Within Boltzmann transport at a constant relaxation time (r2SCAN's bands fitted to HSE06's, with spin-orbit coupling), the calcium palladium hydride Ca2PdH4 (I4/mmm) (temperature: 600, bands: hse06, doping: 20) is found to have a constant-relaxation-time thermoelectric power for 10²⁰ electrons/cm³ at 600 K of -228 μV/K, a transport effective mass of electrons for n = 10²⁰ cm⁻³ at 600 K of 0.29 m_e, a complexity factor (n-type, 10²⁰ carriers/cm³, 600 K) of 9.9, a maximum n-type power factor at 600 K (τ = 10 fs) of 56.3 μW/(cm K²), a (S²σ)_max for electron doping along the highest-PF axis (CRTA, τ = 10 fs, T = 600 K) of 84.3 μW/(cm K²) and an n-type PF_best/PF_worst at 600 K and the optimal doping for the best axis of 196.8.

SrMgAsH (P3m1) (temperature: 600, doping: 20) was studied in a constant relaxation time in r2SCAN with spin-orbit coupling, where its constant-relaxation-time thermoelectric power for 10²⁰ electrons/cm³ at 600 K equals -234 μV/K and its thermopower at 600 K for hole doping of 10²⁰ cm⁻³ within the constant scattering time approximation equals 141 μV/K.

the rubidium lead antimonide RbPbSb (Imm2) (temperature: 600, doping: 20) was studied in a constant relaxation time in r2SCAN with spin-orbit coupling, where its constant-relaxation-time thermoelectric power for 10²⁰ electrons/cm³ at 600 K equals -297 μV/K and its thermopower at 600 K for hole doping of 10²⁰ cm⁻³ within the constant scattering time approximation equals 205 μV/K.

sulvanite-type Cu3TaSe4 (P-43m) (temperature: 600, doping: 20) was studied in a constant relaxation time in r2SCAN with spin-orbit coupling, where its constant-relaxation-time thermoelectric power for 10²⁰ electrons/cm³ at 600 K equals -309 μV/K and its thermopower at 600 K for hole doping of 10²⁰ cm⁻³ within the constant scattering time approximation equals 284 μV/K.

the tin sulfide SnS2 (I-42d) (temperature: 600, doping: 20) was studied in a constant relaxation time in r2SCAN with spin-orbit coupling, where its constant-relaxation-time thermoelectric power for 10²⁰ electrons/cm³ at 600 K equals -98 μV/K and its thermopower at 600 K for hole doping of 10²⁰ cm⁻³ within the constant scattering time approximation equals 386 μV/K.